With r²SCAN+rVV10, we obtain for the (10-11) surface of InSiTe3 (space group P-31m) (ending in Te over In) a direction-averaged surface stress (tensile positive) of 0.3 N/m.
Calculations on the (001) surface plane of AgZn2InTe4 (space group I-42m) (half a layer of Zn termination above 2 Te) with r²SCAN+rVV10 yield a direction-averaged surface stress (tensile positive) of 0.0 N/m.
Calculations on the (021) surface plane of vanadium(IV) oxide (space group Pbca) (2 O termination above 2 V) with DFT-r2SCAN yield a direction-averaged surface stress (tensile positive) of 0.1 N/m.
With DFT-r2SCAN, we obtain for the (110) surface plane of B32 NaIn (NaIn termination above NaIn) a direction-averaged surface stress (tensile positive) of 0.8 N/m.